Simulation summary

Compound  Symmetry  Case  Method  Remark  Result
Fe2GaSi  P4/mmm, tetragonal  Co at the Fe position (CoFe), 1/16 substitution  BEEF-vdW  -  density of states within about 0.4 eV of the Fermi level 0.779 states/eV per atom; largest spin moment on one atom 0.000 μB
Ca5RhPd4  P4/mmm  (110) surface, 7.4 Å film  r2SCAN meta-GGA  -  surface energy 0.92 J/m2
Ca2Rh3As  R-3m, rhombohedral  neutral As-on-Rh antisite (AsRh), 24-site supercell, all Δμ = 0 relative to the elemental phases  SOGGA  doubtful: it includes the strain energy of another functional's geometry  defect formation energy -0.29 eV
In2Au4SbBi  I4/mmm, tetragonal  -  r²SCAN-L  -  density of states within about 0.4 eV of the Fermi level 0.421 states/eV per atom
LaZnSi (11-20) surface  P6_3/mmc, hexagonal  4.2 Å thick layer  HSE06 hybrid DFT  -  theoretical band gap 0.00 eV
ZnAl5S8  I-4m2, tetragonal  neutral Zn-on-S antisite (ZnS) (next to 3 Al and 1 Zn), 28 atoms/cell  rev-vdW-DF2  -  density of states within about 0.4 eV of the Fermi level 0.189 states/eV per atom
Bi2Sb2TeSe5  -  ultrathin sheet  r²SCAN+D3(BJ)  -  electron affinity 4.91 eV
IrNi2  I4/mmm  (001) surface, 15.4 Å film  HSE06 hybrid DFT  doubtful: it includes the strain energy of another functional's geometry  surface energy 2.22 J/m2
Fe2PtNi  I4/mmm, tetragonal  -  EAM (force field)  -  shear modulus (Hill average) 45.22 GPa; Young's modulus (Hill average) 124.8 GPa; elastic constant C11 187.1 GPa; elastic constant C12 164.1 GPa; elastic constant C13 162.5 GPa; elastic constant C33 213.7 GPa
LaTlSeTe (11-20) surface  R3m, rhombohedral  11.2 Å thick layer  MVS  -  ionization energy 4.37 eV
TiNb2C (10-10) surface  P6_3/mmc, hexagonal  8.0 Å thick layer  HSE06 hybrid DFT  -  density of states within about 0.2 eV of the Fermi level 0.647 states/eV per atom
V4CoRu3  Im-3m, cubic  -  HSEsol  -  density of states within about 0.4 eV of the Fermi level 0.534 states/eV per atom; spin polarisation near the Fermi level 65.25 %; shear modulus (Hill average) 126.2 GPa; Young's modulus (Hill average) 323.4 GPa; largest spin moment on one atom 1.742 μB; Poisson's ratio (Hill average) 0.282
CaAg2Si2  I4/mmm  neutral Ag-on-Ca antisite, 25-atom cell  TASK  -  density of states within about 0.4 eV of the Fermi level 0.289 states/eV per atom
Au2Ag7InSn2  Amm2  neutral Sn vacancy (next to 6 Ag, 2 In and 4 Sn), 36-atom cell, from the pure elements  rVV10  doubtful: it includes the strain energy of another functional's geometry  defect formation energy -1.16 eV
Ba2CuO3  Immm  (100) surface, 3.8 Å film  PBEsol+DMFT  -  largest lasting moment of a d shell in the paramagnet 0.828 μB; largest instantaneous moment of a d shell 0.935 μB
PtTeS4  P-1, triclinic  -  rVV10  -  density of states within about 0.4 eV of the Fermi level 0.268 states/eV per atom; shear modulus (Hill average) 18.00 GPa; Young's modulus (Hill average) 46.03 GPa; Poisson's ratio (Hill average) 0.279